DFT results

[HISS] orthorhombic Ge₂Sn₄SiC (space group Amm2, No. 38): theoretical bandgap energy = 0.00 eV
[rVV10] trigonal Sn₂WS₅Se (space group P3m1, No. 156): theoretical bandgap energy = 0.00 eV
[PBEsol] IrPt (space group P4/nmm): volume per atom = 14.6 Å³ per atom
[HSE06] rhombohedral Mg₂Pb₃S₅ (space group R-3m, No. 166), +2% uniaxial deformation along [1-100]: volume per atom = 23.0 Å³ per atom